- C2/m As2Te3(001) on I41/a ZrGeO4(103): r2SCAN+rVV10 with HSE06 band edges VBO (film − the substrate) 3.24 eV, CBO (film − the substrate) -1.92 eV
- N in place of As at the interface of In0.25Ga0.75As on GaAs(001), 0.78×10¹⁴ per cm²: DFT-r2SCAN energy to transfer the dopant from the GaAs interior to the interface -0.19 eV, energy to transfer the dopant from the In₀.₂₅Ga₀.₇₅As interior to the interface 0.01 eV, band offset shift (In₀.₂₅Ga₀.₇₅As − GaAs) 0.01 eV
- Pmc21 ScAlN2(010) [wurtzite (10-10)] on Fm-3m GeTe(110): r2SCAN+rVV10 with HSE06 band edges VBO (film − the substrate) -2.26 eV, CBO (film − the substrate) 1.67 eV
- Pnma Sb₂Se₃(100)/F4̄3m InAs(100): r2SCAN+rVV10 work of separation W_sep 0.29 J m-2, shortest film–substrate distance 2.83 Å, dipole potential step across the interface -0.34 eV
- Pm3̄m ErMg(111)/P3̄m1 CaMg₂N₂(0001): r2SCAN+rVV10 shortest film–substrate distance 2.20 Å, dipole potential step across the interface 1.11 eV
- Fm3̄m LaH₂(110)/F4̄3m YPtSb(110): r2SCAN+rVV10 with HSE06 band edges (remark: this method failed a lab check: a barrier's change between two metals on one substrate) Ec − EF at the interface 0.73 eV, EF − Ev at the interface -0.08 eV
- P-3m1 Ge2Sb2Te5(0001) on F-43m InAs(111)A: r2SCAN+rVV10 work of separation W_sep 0.41 J m-2, shortest film–substrate distance 3.14 Å, dipole potential step across the interface 0.00 eV
- NbC on α-Ga2O3(0001): r2SCAN with HSE06 band edges (remark: this method failed its lab check) Ec − EF at the interface 0.31 eV, EF − Ev at the interface 4.31 eV